Simulation summary

At the HISS level, a threefold-coordinated Si atom with one dangling bond and three O neighbours, near the interface between SiO2 and Si0.75Ge0.25(110) strained to the Si lattice (4.3 Å into the amorphous SiO2 from interface 2, total charge 0, reaction: Si• + H2 → Si-H + H) (remark: one path at one site in one model; the products have a lower arrangement; the same calculation in HSE06 missed its lab check) shows an energy change from the isolated neutral dangling bond and gaseous H2 to the final state of 0.43 eV.

At the r²SCAN+rVV10 level, a substrate-free Hf0.5Zr0.5O2 film with a thickness of 5 cation layers, cut parallel to the (111) plane of the polar Pca21 crystal (P_s along c, interleaved Hf and Zr atomic layers, each surface carrying 2 H2O and the positive one donating 1 H⁺ to the negative one, counts per 45 Å² cell) (remark: not checked against measurements; sensitive to the arrangement of H; the k-mesh can miss a band edge) shows a χ (bulk CBM, P⁺ surface) of 1.65 eV and an electron affinity from the bulk CBM at the negative polar surface of 1.71 eV.

At the HSE level, the C self-interstitial (C_{i}) in zinc blende SiC (lowest-energy configuration for each charge state) (remark: not checked against measurements) shows a relaxation volume in charge state +1 with the Fermi level at the valence band maximum of 11.8 Å3, a relaxation volume (charge state +1, electron reservoir at the CBM) of 11.4 Å3, a biaxial strain coefficient of the defect formation energy ((001) plane, tensile positive), lowest value over all orientations, charge state +1, Fermi energy at the valence-band edge of -368 meV/%, an upper bound over defect orientations of the formation energy change per unit tensile biaxial strain in the (001) plane, charge +1, Fermi level at VBM of -107 meV/%, a strain derivative of the defect formation energy for uniaxial stress along [110] (tensile strain positive), charge state +1, E_F at the VBM, minimum over defect orientations of -195 meV/% and an upper limit over orientations of the formation energy vs. tensile strain slope, uniaxial stress along [110], charge +1, Fermi energy at the valence band edge of -57 meV/%.

According to transition-state theory on rev-vdW-DF2//r²SCAN+rVV10, the reaction O-H* + HfCp2Cl2 → O-Hf(C5H5)Cl2* + CpH (HfCp2Cl2 = dichlorobis(cyclopentadienyl)hafnium) on Cu2O(100) with 5.6 bridging OH per nm² (a model of copper's native oxide) (1.43 nm² cell, gas at 10 Pa) (remark: this method missed its lab check on sticking probabilities; with estimated vibrations) has a log10[k(250 °C)/s⁻¹] for the adsorbed precursor state reacting of 1.6.

At the r²SCAN level, a Zn atom (neighbours O at 1.90, 1.93, 1.98 and 2.00 Å; nearest metal In at 2.74 Å; 3.99 Å from the defect) at interstitial H (charge +1; as a hydroxyl; nearest metals In at 2.6 Å, In at 2.6 Å, In at 2.7 Å, Ga at 2.8 Å and Ga at 2.9 Å) in amorphous In-Ga-Zn oxide (In:Ga:Zn = 3:1:2) (remark: such values missed their lab check; a learned potential made the glass) shows a C_Q (e²qQ/h) of ⁶⁷Zn of -19.9 MHz and an asymmetry parameter of the nuclear quadrupole interaction of 0.30.

According to rev-vdW-DF2, an ordered monolayer of the thiol C7H8S (R-SH → RS* + ½ H2, R = benzyl) on clean ruthenium (0001) surface (3.97 × 10¹⁴ molecules/cm², 2 per cell) (remark: this kind of calculation missed its lab check; such tilts were far too large) has an average tail tilt angle from the surface normal of 56.5 deg.

At the r²SCAN+rVV10 level, indium and niobium co-doped tetragonal-phase HfO2 (P42/nmc), at 3.12% and 3.12% of cation sites, respectively (zero stress, one Hf30InNbO64 special quasirandom structure (SQS)) shows a Z*(In), mean of 3.61 e, a Z*(Hf), mean of 5.28 e, a Z*(Nb), mean of 6.01 e and a Z*(O), mean of -2.63 e.

At the ωB97M-V//ωB97X-D3(BJ) level, gaseous PdO2 (name: palladium dioxide) (remark: a ground state's spin is unsure; spin-contaminated) shows a change in electronic energy from triplet to quintet of 0.09 eV.

According to PBEsol on HSE06 geometries, interstitial H (charge +1; 0.9 Å into the Si from the Si/SiO2 interface at the channel's upper face; nearest its centre are H at 0.0 Å, Si at 1.6 Å and Si at 1.6 Å) in a stack of HfO2/SiO2 (IL)/Si(001) (remark: atoms' shifts narrowly missed their lab check; one small model of the interface) has an initial-state contribution to the defect-induced Si 2p binding-energy shift ΔE_B of an individual atom 1.6 Å from the defect center (algebraically lower of 2 distinct shifts at that distance) of 0.96 eV, an initial-state Si 2p BE shift due to the defect for the atom with the higher of 2 distinct values 1.6 Å from its center of 1.08 eV, an initial-state contribution to the defect-induced O 1s binding-energy shift ΔE_B, averaged over 2 atoms at a distance of 2.5 Å from the defect center of 0.77 eV, an initial-state Si 2p binding energy shift due to the defect, for a single atom 3.0 Å from the defect centre of 0.32 eV, an initial-state O 1s binding energy shift due to the defect, for a single atom 3.1 Å from the defect centre of 0.37 eV and an initial-state contribution to the defect-induced Si 2p binding-energy shift ΔE_B of an individual atom 3.2 Å from the defect center (algebraically lower of 2 distinct shifts at that distance) of 0.35 eV.

At the r²SCAN with semicore states level, the 12 Ga atoms in amorphous phase of In-Ga-Zn-O with 1:1:4 cation stoichiometry (quenched, defect-free, sample ID 1) (remark: such values missed their lab check; a learned potential made the glass) shows a site-averaged absolute value of C_Q for ⁷¹Ga (all Ga sites) of 17.0 MHz and a mean absolute ⁷¹Ga C_Q of the 11 GaO4 sites of 16.4 MHz.

At the ωB97M-V//ωB97X-D3(BJ) level, gaseous Sn(allyl) (name: (allyl)tin) shows a proportion of Sn 5p character in the vertically ionised molecular orbital of 89 %, a proportion of C 2p character in the vertically ionised molecular orbital of 6 % and a r_rms of the orbital vacated on vertical ionisation of 1.9 Å.

According to PBEsol + Boltzmann transport with a constant mean free path, BaNi2Al9 intermetallic [P6/mmm] (r2SCAN-optimized geometry) (remark: the same calculation in r2SCAN missed its lab check) has a single-band carrier concentration at 295 K from the absolute value of the mean R_H of 16.2 ×10²² cm⁻³ and a ratio of Hall mobility to mean free path (in nm) at 295 K of 0.208 cm²/Vs.

According to r²SCAN, the substitutional Ta-Cl pair (both on Cu sites) in Cu [Fm-3m] (108-site supercell, pair separation 4.58 Å, lattice-site separation 4.37 Å, 2 common host neighbors) has a closest Cl-Cu contact of 2.48 Å and a distance of the chlorine atom from its nominal lattice position of 0.19 Å.

According to RPBE//r²SCAN+rVV10, the reaction F(g) → F(surface) on clean Mo(100) surface after uptake of 1.3 F atoms/nm² (A = 0.79 nm² per surface cell) (remark: r2SCAN+rVV10 missed its lab check; a rebuilt layer, which a real surface needn't reach; r2SCAN+rVV10's magnetism here may be an artefact) has an avg. reaction energy, zero to current coverage of -5.06 eV.

At the rev-vdW-DF2 level, the reaction WOCl* → WO* + Cl* on Si-terminated tetragonal WSi2(112) shows a tungsten-chlorine distance in the activated complex (bond being broken) of 3.04 Å, a magnitude of the imaginary vibrational wavenumber at the saddle point, slab kept rigid of 37 1/cm, a Q_ads^TS (Bader, net) of -1.50 e and a change in forward activation energy on including zero-point energy of -0.01 eV.

According to transition-state theory on HSE06-D3(BJ)//r²SCAN+rVV10, the etch step CH3Cl(g) → CH3 (on 1 O) + Cl (on 1 Zr) (CH3Cl breaking its C-Cl bond) on ZrO2(-111) (monoclinic phase, bare surface) (A = 1.33 nm² per surface cell) (remark: not checked against measurements) has a log10 of the rate per empty site in s⁻¹ for gas-phase reactant at 1 Torr crossing the barrier at 250 °C of -6.0, a log10 of the rate per empty site in s⁻¹ for gas-phase reactant at 1 Torr crossing the barrier at 600 °C of -2.7, a log10(k/s⁻¹) from the adsorbed state at 25 °C of -13.0, a log10(k/s⁻¹) from the adsorbed state at 250 °C of -2.0 and a log10(k/s⁻¹) from the adsorbed state at 600 °C of 3.9.

According to HSE06 on r²SCAN+rVV10 geometries, HfO2:Ti (Pca2₁, Ti on 6.25% of cation sites) (+2% biaxial strain relative to the polar phase's (111) plane, lowest-energy orientation for this phase, one Hf30Ti2O64 SQS cell) (remark: not checked against measurements) has a top of the occupied states relative to that of the polar orthorhombic Pca2_1 film, anion-aligned of 0.00 eV and a CBM relative to the polar Pca21 film's CBM, anion-aligned of 0.00 eV.

At the HSE06 + Boltzmann transport with a constant mean free path level, LuNiAl4 intermetallic [Cmcm] (crystal structure from r2SCAN, cell edges a, c, b in order of increasing length) (remark: not checked against measurements) shows a transverse Lorentz-force magnetoresistance Δρ/ρ (mean over three axes, B × MFP = 100 T nm) of 2.6 %, a transverse Lorentz-force magnetoresistance Δρ/ρ (mean over three axes, B × MFP = 1000 T nm) of 52 %, a relative resistivity change from orbital motion in a longitudinal magnetic field, averaged over three axes at Bℓ = 100 T nm of 1.8 % and a relative resistivity change from orbital motion in a longitudinal magnetic field, averaged over three axes at Bℓ = 1000 T nm of 27 %.

According to PBE0-D3(BJ)/SMD//B3LYP-D4, the aqueous cleavage of the Si-C bond of Si(OH)3-CH2SiH3 (a cluster model of SiC or SiCO) by water (helped by ethylenediamine) (3 further explicit waters, etchant at 1 mol/L, associative path) (remark: this method missed its lab check) has a G_rel of the reactant complex (RC) at 25 °C, with the infinitely separated reactants set to zero of -1.3 kJ/mol, a Gibbs energy of activation for TS1 measured from the separated reactants (Si-O formation and H transfer, 25 °C) of 62.0 kJ/mol, a ΔG(INT) vs. separated reactants (adduct, 25 °C) of 49.3 kJ/mol, a Gibbs free energy of TS2 (Si–C bond cleavage with H transfer) relative to the separated reactants at 25 °C of 114.9 kJ/mol and a Gibbs energy ΔG of the post-reactive complex relative to the reactants at infinite separation (25 °C) of -74.1 kJ/mol.

At the r²SCAN level, the 10 O atoms (those within 4 Å of the defect) at interstitial H (charge -1; as H on metal; nearest metals Zn at 1.7 Å, In at 2.1 Å, Zn at 2.3 Å, Ga at 2.6 Å and In at 3.2 Å) in amorphous phase of In-Ga-Zn-O with 1:1:2 cation stoichiometry (remark: not checked against measurements; a learned potential made the glass; usually not the lowest form at this charge; without the cell's charged background, about 0.2 eV higher per unit of positive charge) shows a mean initial-state ΔE_B(O 1s) relative to the same atoms with no defect of -0.21 eV.

According to r²SCAN with half a core hole, an O atom (neighbours Zn at 1.93 Å (which has 5 O), In at 2.10 Å (6 O), In at 2.12 Å (6 O)) in amorphous phase of In-Ga-Zn-O with 1:3:2 cation stoichiometry (melt-quench model no. 3, without defects, 1 eV smearing, energy calibration from the experimental ZnO peak position) (remark: such values missed their lab check; a learned potential made the glass) has an onset energy of the oxygen K-edge NEXAFS spectrum at the 0.25 Mb level of 531.11 eV, an O K-edge XAS intensity-weighted average energy (IWAE, 528–548 eV) of 538.41 eV, an O K-edge XANES peak energy (peak 1 of 4) of 532.8 eV, an energy of the 2nd of 4 peaks in the O K-edge XANES of 536.8 eV, an O K-edge photoabsorption peak location (no. 3 of 4) of 539.6 eV and a position of the 4th of 4 absorption peaks at the O K edge of 543.1 eV.

According to HISS, interstitial Co (Co_{i}) in monoclinic HfO2 [P21/c] (N↑ − N↓ equivalent to 1 μB at q = -2 and 0 μB at q = -3) (remark: one charge is never the lowest (negative U); may be a broken-symmetry spin state; this method missed its lab check) has an E(-2/-3) - E_VBM of 6.27 eV and an E_CBM - E(-2/-3) of 0.31 eV.

At the r²SCAN-D4//ωB97X-D3(BJ) level, gaseous BBr3 (name: boron tribromide) (remark: not checked against measurements) shows an EA_v of 0.43 eV, an adiabatic electron affinity E_ea of 1.04 eV and a vertical electron detachment energy of the anion of 2.04 eV.

At the HSE level, interstitial Si (Si_{i}) in zinc blende ZnSe (remark: a lower state may be missing; the guest may have taken a host atom's site; this method missed its lab check) shows a highest stable defect charge state of 4 e.

According to GGA-PBEsol, Hf0.5Zr0.5O2:Ce (Pca2₁, Ce on 6.25% of cation sites) (uniform switching through the tetragonal structure, (001) film, ε_biax = +1%, one quasirandom Hf15Zr15Ce2O64 cell) (remark: the same calculation in r2SCAN+rVV10 missed its lab check; the tetragonal structure is no minimum here, so the path may pass by others; real films switch at far lower fields) has an intrinsic coercive field from the maximum slope of the switching path, forward of 11.2 MV/cm and an intrinsic coercive field from max. dE/dP along the path, backward switching of 11.1 MV/cm.

According to HSE, O on C's site in a stack of monoclinic HfO2(001) between TaC(001) electrodes (6-fold Ta-coordinated site in the electrode, 4.4 Å from interface 1, 7.5×10¹³ cm⁻²) (remark: one site in one model; only its sign was checked against measurements) has a shift of the metal/oxide barrier for electrons (positive toward higher effective work function) of 0.00 eV.

According to optB88-vdW//rev-vdW-DF2, the reaction AlH(N(CH3)3)* → AlH* + N(CH3)3* on Al/Rh-terminated RhAl(110) (remark: this method puts whole depositions too far uphill) has an energy of reaction with all species adsorbed separately of 0.14 eV.

At the transition-state theory on r²SCAN+rVV10 level, the etch step Cl2(g) → Cl (on 1 O) + Cl (on 1 Sn) (Cl2 breaking its Cl-Cl bond) on pristine rutile SnO2(110) (1.29 nm² slab model) (remark: not checked against measurements; sensitive to the slab's thickness) shows a log10(k/s⁻¹) for barrier crossing from the adsorbed state at 25 °C of 10.4, a log10(k/s⁻¹) for barrier crossing from the adsorbed state at 250 °C of 11.2 and a log10(k/s⁻¹) for barrier crossing from the adsorbed state at 600 °C of 11.6.

According to r²SCAN, a Zn atom (bonded to 4 O; 3.92 Å from the defect) at an O vacancy holding two H (charge 0; as two H on metals; the missing O was bonded to 2 Ga and 1 Zn; nearest metals Ga at 1.8 Å, Zn at 2.0 Å, Zn at 2.5 Å, Zn at 2.6 Å and Zn at 3.5 Å) in amorphous GaZnO_x (Ga/Zn = 1/2) (remark: such values missed their lab check; a learned potential made the glass; includes a lasting rearrangement of the glass; the sign means little, as η is near 1) has a C_Q (e²qQ/h) of ⁶⁷Zn of -22.1 MHz and an asymmetry parameter of the nuclear quadrupole interaction of 0.94.

According to r²SCAN, boron-doped SiGe (F-43m) with a dopant concentration of 3.7×10²⁰ atoms/cm³ (1.56% of the silicon replaced) (ordered alloy, periodic dopants in charge state q = 0, undoped lattice parameters from r2SCAN) (remark: not checked against measurements) has a (E_VBM − E_F)_SOC − (E_VBM − E_F)_noSOC for the rigid-band pristine host with the same number of holes of 0.053 eV.

At the transition-state theory on r²SCAN+rVV10 level, the reaction WF6 → WF5* + F* at a full inhibitor layer of acetylacetone (enol) (bound by Hacac → C5H7O2* + ½ H2; 3.4 per nm²), less one molecule per cell, on clean TiN(100) (lateral cell area 1.78 nm², under 10 Pa of gas) (remark: not checked against measurements; from a constrained structure, not a true saddle; its electronic state is in doubt; the adsorbed precursor is ionized, so this holds only at about one per cell; the rate leaves out the wait in a deeper state, so may be far too fast; the top may be a constrained point on the way into the layer; with estimated vibrations) shows an E_a(from adsorbed state, 400 °C) in the Arrhenius rate law of 0.30 eV, a log10 of the pre-exponential factor for the reaction from the adsorbed state in s⁻¹ at 400 °C of 12.2 and a log10[k(400 °C)/s⁻¹] for the adsorbed precursor state reacting of 9.9.

According to r²SCAN+rVV10, a surface Si atom (bonded to 3 Si, and to C of the adsorbate; 0.3 Å below the adsorbate-free surface's top heavy atom) beside intact adsorbed acetylacetone (enol) on unpassivated silicon (100) in the p(2×2) tilted-dimer structure (adsorbed at a surface density of 0.85 × 10¹⁴ per cm²) (remark: at best metastable, as a reacted form is lower) has a Si-Si bond length (min) of 2.34 Å, a d_max(Si–Si) of 2.37 Å and a r(Si_surf–C_ads) of 1.95 Å.